Calculated properties

r²SCAN predicts that monoclinic Y₂Cs₂S₃O (space group Pm, no. 6) has a mean distance from the Cs site to its first shell of neighbours of 3.367 Å.

GGA-PBEsol predicts that monoclinic Cs₄Sb₃Br₃ (space group Cm, no. 8) has a mean distance from the Cs site to its first shell of neighbours of 3.909 Å.